Task: estimate the r²SCAN result for LiAcSb2 (space group P4/nmm, no. 129).
Answer: volume 29 Å³/atom

Task: estimate the GGA-PBE result for CrRh6SnC (space group F-43m, no. 216).
Answer: largest atomic moment 2.92 μB, magnetisation 0.21 T, size of the spin polarisation at Fermi level 27 % and lead of parallel spins over the best other order 147 meV per magnetic atom

Q: What does r²SCAN give for ordered LiBa0.5Sr0.5H3 (space group Fm-3m, no. 225)?
A: The volume is 12 Å³/atom.

Task: estimate the r2SCAN+rVV10 result for NaH2PO4 (space group Cc, no. 9).
Answer: formation energy -2.0 eV/atom
As measured, NaH2PO4 (P21/c) has a formation enthalpy of -1536.8 kJ/mol (298 K).

Task: estimate the r²SCAN result for MnU2O2Se3 (space group I4/mmm).
Answer: formation energy -2.2 eV/atom

Q: What does r2SCAN+U give for CaFe2F6 (space group Fddd, no. 70)?
A: The density is 3.60 g/cm³ and the energy above competing phases is 61 meV/atom.

Q: What does HSE give for Th2ZrO6 (space group Imm2)?
A: The formation energy is -3.8 eV/atom.

Task: estimate the r2SCAN+rVV10 result for DyScS3 (space group R32) (remark: 4f moments left out).
Answer: net magnetic moment 0.0 μB/atom